{"compound": "pristine Si–Co–Si-terminated (111) surface of CoSi₂", "system": "etch step HBr(g) → Br (on 1 Co and 1 Si) + H (on 1 Co and 1 Si) (HBr breaking its H-Br bond), periodic surface cell, 1.10 nm² in area", "method": "r2SCAN+rVV10", "interatomic Br-H distance in the activated complex (bond cleaved by the reaction) [angstrom]": 1.55, "lower bound on the magnitude of the transition-state imaginary frequency [cm-1]": 186}
{"compound": "otherwise H-covered Si(001)-2×1 with rebonded SB steps", "system": "reaction Br* + H* → HBr(g) (recombinative desorption) at the two atoms of the upper terrace's last dimer (Ge-Br and Ge-H), 4.73 nm² cell", "method": "r2SCAN+rVV10", "remark": "the saddle may be that of another motion", "transition-state interatomic distance of the Br–H bond made in the reaction [angstrom]": 1.42, "R(Ge-H) in the transition-state geometry, bond broken [angstrom]": 3.97, "R(Ge-Br) in the transition-state geometry, bond broken [angstrom]": 3.04, "lower bound on the TS imaginary frequency [cm-1]": 107}
{"compound": "clean Ag(111) surface", "system": "etch step HBr(g) → Br (on 3 Ag) + H (on 3 Ag) (HBr breaking its H-Br bond), periodic surface cell, 1.15 nm² in area", "method": "r2SCAN+rVV10", "interatomic Br-H distance in the activated complex (bond cleaved by the reaction) [angstrom]": 1.76, "lower bound on the magnitude of the transition-state imaginary frequency [cm-1]": 690}
{"compound": "otherwise H-covered Si(001)-2×1", "system": "reaction Br* + H* → HBr(g) (recombinative desorption) at neighbouring atoms of two dimers in one row (Si-Br and Si-H), 2.36 nm² cell", "method": "r2SCAN+rVV10", "transition-state interatomic distance of the Br–H bond made in the reaction [angstrom]": 1.70, "R(Si-H) in the transition-state geometry, bond broken [angstrom]": 1.73, "R(Si-Br) in the transition-state geometry, bond broken [angstrom]": 4.03, "lower bound on the TS imaginary frequency [cm-1]": 140}